reaction CHClI₂(g) + e⁻ → CClI₂⁺(g) + H(g) + 2e⁻ / CCSD(T)//ωB97X-D3(BJ) / 0 K thermochemical threshold energy 11.50 eV
gas-phase ion-pair process e⁻ + As(OH)₂ → As(OH)⁺ + OH⁻ + e⁻ / r2SCAN-D4//ωB97X-D3(BJ) (remark: not checked against measurements) / 0 K thermochemical threshold energy 10.40 eV
the gas-phase dissociative ionization e⁻ + C5Me5H → C9H13 (SMILES CC1=C(C)C(C)=C(C)[CH]1) + CH3⁺ + 2 e⁻, parent molecule: pentamethylcyclopentadiene / PBE0-D3(BJ)//ωB97X-D3(BJ) / 0 K thermochemical threshold energy 12.75 eV
gas-phase ion-pair formation e⁻ + GaMe3(NH3) → GaMe2(NH3)⁺ + CH3⁻ + e⁻ / PBE0-D3(BJ)//ωB97X-D3(BJ) (remark: not checked against measurements) / 0 K thermochemical threshold energy 8.20 eV